Calculated properties

r2SCAN+U gives Np₂CsO₇ [Pm, no. 6] a V_zz(Cs) of 5.12 ×10²¹ V/m², an electric field gradient asymmetry η at the cesium nucleus of 0.05, a modulus of the cesium nuclear quadrupole coupling e²Qq/h of 0.425 MHz and a highest Cs NQR frequency of 0.091 MHz. r²SCAN gives VNiP [P-62m] a modulus of elasticity in shear of 107 GPa, a Young's modulus of 267 GPa, a Poisson's ratio σ of 0.25, a crystal density of 6.64 g/cm³, a bulk modulus (K) of 179 GPa and an elastic anisotropy index Aᵁ of 0.11. r²SCAN gives AlMo₂C MAX phase [P6₃/mmc, no. 194] a V_zz(Mo) of 1.63 ×10²¹ V/m², an electric field gradient asymmetry η at the molybdenum nucleus of 0.00, a modulus of the molybdenum nuclear quadrupole coupling e²Qq/h of 0.867 MHz, a highest Mo NQR frequency of 0.260 MHz, a V_zz(Al) of -3.99 ×10²¹ V/m² and an electric field gradient asymmetry η at the aluminum nucleus of 0.00. r²SCAN predicts that Sc8RhPt2 [C2/m] has an Im ε_inter at ħω = 3 eV of 10 and an Im ε_inter at ħω = 5 eV of 9.7. r²SCAN gives AlY₅Se₄ [I4/m, no. 87] a V/N of 24.8 Å^3/atom. r2SCAN+rVV10 shifted to the HSE06 gap predicts that ScYBr₆ [C2, no. 5] has a refractive index at 589 nm for light polarized nearly perpendicular to the ab plane of 1.94, a refractive index at 589 nm in a direction 3° from the a axis of 1.98 and an index of refraction for b-polarized light (589 nm) of 1.98. r2SCAN+rVV10 predicts that VCu₂Se₄ [P-42m, no. 111] has an absorption cross section per particle volume (C_abs/V) for a small sphere immersed in water, 400 to 700 nm of 11 μm²/μm³ and an absorption cross section per particle volume (C_abs/V) for a small sphere immersed in water, 700 to 1350 nm of 3.0 μm²/μm³. r²SCAN gives AlZr₅Sb₃ [P6₃/mcm, no. 193] an Im ε_inter at ħω = 3 eV of 14 and an Im ε_inter at ħω = 5 eV of 12. r²SCAN predicts that In₃PdY₄ [P4/mmm, no. 123] has a mean atoms-in-molecules (AIM) basin volume for Y of 17.7 Å^3, a mean atoms-in-molecules (AIM) basin volume for Pd of 28.4 Å^3 and a mean atoms-in-molecules (AIM) basin volume for In of 34.2 Å^3. r²SCAN predicts that SnCo₃N [Fd-3m, no. 227] has an E_f of 0.04 eV/atom. r²SCAN predicts that L12 Zn₃Nb has an Im ε_inter at ħω = 3 eV of 15 and an Im ε_inter at ħω = 5 eV of 14. r2SCAN+U gives TaZr₂MnO₈ [C2/m, no. 12] a hole effective mass along a direction 10° from [10−1] of 1.6 m0, an effective hole mass parallel to b of 3.6 m0 and a hole effective mass along a direction 13° from [101] of 6.2 m0. r²SCAN predicts that AlU [Pmma, no. 51] has a calculated E_g (with SOC) of 0.00 eV. r2SCAN+rVV10 predicts that K4Y3NpSe8 [R-3m] has a DOS effective mass m_d* of the conduction band of 1.2 m0, a N_C (300 K) of 3.3e+19 cm^-3, an energy distance to the next-lowest conduction band with the same spin orientation of 0.00 eV, a hole effective mass of 3.5 m0, a hole density-of-states effective mass of 6.8 m0 and an effective density of states in the valence band at 300 K of 4.4e+20 cm^-3. r²SCAN gives ZrPd9Bi2 [P4/mmm] a modulus of the bismuth nuclear quadrupole coupling e²Qq/h of 62.1 MHz and a highest Bi NQR frequency of 10.4 MHz. r²SCAN predicts that Rb₂Cm₃O₆ [C2/m, no. 12] has a nearest-neighbour distance d(Cm–O) of 2.30 Å and a nearest-neighbour bond length d(Rb–O) of 2.98 Å.